Calculated properties

rSCAN predicts that CuInSn (I4mm) has a calculated bandgap energy of 0.0 eV.

Measurements on unstrained Al0.25Ga0.25In0.5P (alloy, F-43m) find a band gap of 2.25 eV (disordered alloy, at direct-indirect crossover composition). GLLB-SC gives In2GaAlP4 (P-4m2) (-0.5% (001) biaxial strain) a calculated bandgap energy of 2.3 eV.